Calculated properties

Hf5Si3C (P63/mcm)
functional: r²SCAN+rVV10
net moment: 0.0 μB/atom

AsGeNa (P63mc)
functional: DFT-r2SCAN
net moment: 0.0 μB/atom

I3P (P63cm)
functional: r²SCAN+rVV10
net moment: 0.0 μB/atom

Mn2ZnAs2 (P2/m)
functional: DFT-r2SCAN
net moment: 0.0 μB/atom

Ba2Cu3P4 (Ibam)
functional: DFT-r2SCAN
net moment: 0.0 μB/atom

HSbSr (P21/m)
functional: DFT-r2SCAN
net moment: 0.0 μB/atom

CsSe6Th2 (Immm)
functional: r²SCAN+rVV10
net moment: 0.0 μB/atom

Ca(OCN)2 (Immm)
functional: rev-vdW-DF2
net moment: 0.0 μB/atom

HfOBr2 (Immm)
functional: DFT-r2SCAN
net moment: 0.0 μB/atom

BaSi8 (P-3m1)
functional: DFT-r2SCAN
net moment: 0.0 μB/atom

AsLiNbSi (P4/nmm)
functional: DFT-r2SCAN
net moment: 0.0 μB/atom

Cd2Pd (Pnma)
functional: DFT (LDA)
net moment: 0.0 μB/atom

AuI4KO12 (C2)
functional: DFT-r2SCAN
net moment: 0.0 μB/atom

BH4Li (I-4)
functional: rev-vdW-DF2
net moment: 0.0 μB/atom

CuKS3Th (Cmcm)
functional: DFT-r2SCAN
net moment: 0.0 μB/atom

CaAuAsO4 (Cmcm)
functional: DFT-r2SCAN
net moment: 0.0 μB/atom

K2Ta3Br9 (C2/m)
functional: r²SCAN+rVV10
net moment: 0.0 μB/atom

Al2GeN4Zn (Pc)
functional: r²SCAN+rVV10
net moment: 0.0 μB/atom

S3Sb2 (P21/m)
functional: DFT-r2SCAN
net moment: 0.0 μB/atom

F2I3Ir (C2/m)
functional: rev-vdW-DF2
net moment: 0.0 μB/atom

Ga3NiSi2Y3 (P-62m)
functional: DFT-r2SCAN
net moment: 0.0 μB/atom

B2Ir5Sc2Ti (P4/mbm)
functional: DFT-r2SCAN
net moment: 0.0 μB/atom

Cl2F2Sn (Cmce)
functional: rev-vdW-DF2
net moment: 0.0 μB/atom

PbPd3 (I4/mmm)
functional: DFT-r2SCAN
net moment: 0.0 μB/atom